cubic RhAsS(001) surface (space group P2_13), 14.4 Å film; hybrid DFT (HSE06); ⟨dNN⟩: 2.302 Å; film thickness (nucleus to nucleus): 12.83 Å; shortest nearest-neighbor distance: 2.228 Å
Ca2Pd2Bi (space group C2/c), (100) surface, 9.7 Å film; DFT (r2SCAN); ⟨dNN⟩: 2.768 Å; film thickness (nucleus to nucleus): 7.729 Å; shortest nearest-neighbor distance: 2.671 Å
TaMnTe2 (space group P21/c), sheet, 1 layer; rVV10; ⟨dNN⟩: 2.544 Å; vertical distance between the top and bottom atoms: 4.686 Å; lattice parameter along the a axis: 6.269 Å; lattice constant b: 7.984 Å
La3Pt3P2, slab model of the (001) surface, about 8 Å thick (on the ordered crystal's own axes), with Ag for the outermost Pt; DFT (PBEsol); ⟨dNN⟩: 2.720 Å; vertical distance between the top and bottom atoms: 6.213 Å; nearest-neighbour distance from a substitution site to the rest of the slab: 2.516 Å
CoCuO3 (space group R-3), (11-20) surface, 4.8 Å film; DFT (PBEsol) (remark: doubtful); ⟨dNN⟩: 1.804 Å; film thickness (nucleus to nucleus): 4.015 Å; shortest nearest-neighbor distance: 1.684 Å
tetragonal Au4GaSnSb2(100) surface (space group I4/mmm), 5.6 Å film; DFT (r2SCAN); ⟨dNN⟩: 2.708 Å; film thickness (nucleus to nucleus): 2.997 Å; shortest nearest-neighbor distance: 2.634 Å
MgPbS2 (space group C2/m), (100) surface, 14.0 Å film; hybrid DFT (HSE06); ⟨dNN⟩: 2.640 Å; film thickness (nucleus to nucleus): 11.38 Å; shortest nearest-neighbor distance: 2.546 Å
rhombohedral ordered GeS0.5Te0.5(11-20) surface (space group R3m), 8.0 Å film; DFT (PBEsol); ⟨dNN⟩: 2.536 Å; film thickness (nucleus to nucleus): 6.337 Å; shortest nearest-neighbor distance: 2.435 Å
rhombohedral Ti7Sn4(10-11) surface (space group R-3m), 14.3 Å film; DFT (r2SCAN); ⟨dNN⟩: 2.762 Å; film thickness (nucleus to nucleus): 12.91 Å; shortest nearest-neighbor distance: 2.701 Å
tetragonal NbPt3Al2(110) surface (space group P4/mmm), 8.0 Å film; DFT (r2SCAN); ⟨dNN⟩: 2.583 Å; film thickness (nucleus to nucleus): 6.464 Å; shortest nearest-neighbor distance: 2.454 Å
orthorhombic YScGe2(010) surface (space group Pmc2_1), 11.1 Å film; DFT (r2SCAN); ⟨dNN⟩: 2.718 Å; film thickness (nucleus to nucleus): 9.900 Å; shortest nearest-neighbor distance: 2.554 Å
Y3Co2Zn (space group P4/mmm), (110) surface, 4.7 Å film; DFT (PBEsol); ⟨dNN⟩: 2.523 Å; film thickness (nucleus to nucleus): 2.796 Å; shortest nearest-neighbor distance: 2.419 Å